First-principles data

VOBr2 (Immm)
functional: r2SCAN+U+rVV10
layer height h from lowest to highest nucleus: 3.57 Å
interlayer distance in the bulk crystal: 6.37 Å
shortest distance between atoms in adjacent layers: 3.81 Å

MnF4 (P21/c, monoclinic)
functional: r2SCAN+U+rVV10
layer height h from lowest to highest nucleus: 4.27 Å
interlayer distance in the bulk crystal: 5.30 Å
shortest distance between atoms in adjacent layers: 2.82 Å

VMo2Te6 (C2/m, monoclinic)
functional: r2SCAN+rVV10
layer height h from lowest to highest nucleus: 4.07 Å
interlayer distance in the bulk crystal: 6.80 Å
shortest distance between atoms in adjacent layers: 3.90 Å

KB5O7(OH)2·H2O (P21/c, monoclinic)
functional: r2SCAN+rVV10
layer height h from lowest to highest nucleus: 9.80 Å
interlayer distance in the bulk crystal: 9.33 Å
shortest distance between atoms in adjacent layers: 1.74 Å

SmSI (R-3m, rhombohedral)
functional: r2SCAN+rVV10
layer height h from lowest to highest nucleus: 7.59 Å
monolayer strain on release from the crystal: 0.0 %
interlayer distance in the bulk crystal: 10.91 Å
shortest distance between atoms in adjacent layers: 4.24 Å

TaNiSe3 (Ama2)
functional: r2SCAN+rVV10
layer height h from lowest to highest nucleus: 7.89 Å
interlayer distance in the bulk crystal: 10.80 Å
shortest distance between atoms in adjacent layers: 3.45 Å

UIClF (R3m, rhombohedral)
functional: r2SCAN+rVV10
layer height h from lowest to highest nucleus: 3.94 Å
monolayer strain on release from the crystal: 0.0 %
interlayer distance in the bulk crystal: 7.06 Å
shortest distance between atoms in adjacent layers: 3.96 Å

LiTcO2F4 (P-421m, tetragonal)
functional: r2SCAN+rVV10
layer height h from lowest to highest nucleus: 6.93 Å
monolayer strain on release from the crystal: 0.0 %
interlayer distance in the bulk crystal: 8.70 Å
shortest distance between atoms in adjacent layers: 2.96 Å

K2Pb3(CO3)3F2 (P63/mmc)
functional: r2SCAN+rVV10
layer height h from lowest to highest nucleus: 9.32 Å
monolayer strain on release from the crystal: -0.7 %
interlayer distance in the bulk crystal: 11.50 Å
shortest distance between atoms in adjacent layers: 2.99 Å

SiTe (Cmc21)
functional: r2SCAN+rVV10
layer height h from lowest to highest nucleus: 4.43 Å
interlayer distance in the bulk crystal: 7.34 Å
shortest distance between atoms in adjacent layers: 4.05 Å

SnSeS (P3m1, trigonal)
functional: r2SCAN+rVV10
layer height h from lowest to highest nucleus: 3.04 Å
monolayer strain on release from the crystal: -0.2 %
interlayer distance in the bulk crystal: 6.10 Å
shortest distance between atoms in adjacent layers: 3.74 Å

V7S12 (C2/m, monoclinic)
functional: r2SCAN+rVV10
layer height h from lowest to highest nucleus: 8.91 Å
monolayer strain on release from the crystal: 0.0 %
interlayer distance in the bulk crystal: 11.92 Å
shortest distance between atoms in adjacent layers: 3.54 Å

Ba2RuRhGe2 (P-4m2, tetragonal)
functional: r2SCAN+rVV10
layer height h from lowest to highest nucleus: 5.28 Å
monolayer strain on release from the crystal: -0.8 %
interlayer distance in the bulk crystal: 8.37 Å
shortest distance between atoms in adjacent layers: 4.44 Å

C6H6NNaO3S (P21/c, monoclinic)
functional: r2SCAN+rVV10
layer height h from lowest to highest nucleus: 13.40 Å
interlayer distance in the bulk crystal: 13.66 Å
shortest distance between atoms in adjacent layers: 2.34 Å

Ta2PtS7 (C2/m, monoclinic)
functional: r2SCAN+rVV10
layer height h from lowest to highest nucleus: 5.51 Å
interlayer distance in the bulk crystal: 6.35 Å
shortest distance between atoms in adjacent layers: 3.39 Å

ThPoO (P4/nmm, tetragonal)
functional: r2SCAN+rVV10
layer height h from lowest to highest nucleus: 6.11 Å
monolayer strain on release from the crystal: -0.3 %
interlayer distance in the bulk crystal: 9.03 Å
shortest distance between atoms in adjacent layers: 4.14 Å

Mg3MnCl8 (R-3m, rhombohedral)
functional: r2SCAN+U+rVV10
layer height h from lowest to highest nucleus: 2.76 Å
monolayer strain on release from the crystal: 0.0 %
interlayer distance in the bulk crystal: 5.83 Å
shortest distance between atoms in adjacent layers: 3.71 Å

C3H4CuN3S (P21/c, monoclinic)
functional: r2SCAN+rVV10
layer height h from lowest to highest nucleus: 8.71 Å
interlayer distance in the bulk crystal: 7.80 Å
shortest distance between atoms in adjacent layers: 2.12 Å

Ba2RhCu (R3m, rhombohedral)
functional: r2SCAN+rVV10
layer height h from lowest to highest nucleus: 3.96 Å
monolayer strain on release from the crystal: 0.8 %
interlayer distance in the bulk crystal: 8.35 Å
shortest distance between atoms in adjacent layers: 4.98 Å

ZrNCl (R-3m, rhombohedral)
functional: r2SCAN+rVV10
layer height h from lowest to highest nucleus: 6.23 Å
monolayer strain on release from the crystal: 0.0 %
interlayer distance in the bulk crystal: 9.22 Å
shortest distance between atoms in adjacent layers: 3.65 Å

TeSe2O6 (R3, rhombohedral)
functional: r2SCAN+rVV10
layer height h from lowest to highest nucleus: 4.12 Å
monolayer strain on release from the crystal: -0.5 %
interlayer distance in the bulk crystal: 6.27 Å
shortest distance between atoms in adjacent layers: 3.34 Å

Nb2NiTe2Se4 (C2/m, monoclinic)
functional: r2SCAN+rVV10
layer height h from lowest to highest nucleus: 4.30 Å
interlayer distance in the bulk crystal: 6.69 Å
shortest distance between atoms in adjacent layers: 3.76 Å

LuSeCl (Pmmn)
functional: r2SCAN+rVV10
layer height h from lowest to highest nucleus: 5.66 Å
interlayer distance in the bulk crystal: 7.50 Å
shortest distance between atoms in adjacent layers: 3.79 Å

Sr6AgN (C2/m, monoclinic)
functional: r2SCAN+rVV10
layer height h from lowest to highest nucleus: 3.75 Å
interlayer distance in the bulk crystal: 6.14 Å
shortest distance between atoms in adjacent layers: 4.30 Å

C4H3Cl4O4Rb (P-1, triclinic)
functional: r2SCAN+rVV10
layer height h from lowest to highest nucleus: 9.45 Å
interlayer distance in the bulk crystal: 10.93 Å
shortest distance between atoms in adjacent layers: 2.85 Å

Ca2LaCu2Ge2 (R-3m, rhombohedral)
functional: r2SCAN+rVV10
layer height h from lowest to highest nucleus: 7.63 Å
monolayer strain on release from the crystal: 1.0 %
interlayer distance in the bulk crystal: 11.46 Å
shortest distance between atoms in adjacent layers: 4.31 Å

Zr2AsSe6 (C2/m, monoclinic)
functional: r2SCAN+rVV10
layer height h from lowest to highest nucleus: 3.26 Å
interlayer distance in the bulk crystal: 6.22 Å
shortest distance between atoms in adjacent layers: 3.62 Å

NaCrP2Se6 (C2)
functional: r2SCAN+rVV10
layer height h from lowest to highest nucleus: 3.41 Å
interlayer distance in the bulk crystal: 6.77 Å
shortest distance between atoms in adjacent layers: 3.85 Å

MnTe5 (Cmmm, orthorhombic)
functional: r2SCAN+rVV10
layer height h from lowest to highest nucleus: 4.37 Å
interlayer distance in the bulk crystal: 7.33 Å
shortest distance between atoms in adjacent layers: 3.58 Å

Ag(BF4)2 (C2/m, monoclinic)
functional: r2SCAN+rVV10
layer height h from lowest to highest nucleus: 6.01 Å
interlayer distance in the bulk crystal: 4.75 Å
shortest distance between atoms in adjacent layers: 2.72 Å

Ba2NiCu2 (R-3m, rhombohedral)
functional: r2SCAN+rVV10
layer height h from lowest to highest nucleus: 5.10 Å
monolayer strain on release from the crystal: 0.8 %
interlayer distance in the bulk crystal: 9.13 Å
shortest distance between atoms in adjacent layers: 3.94 Å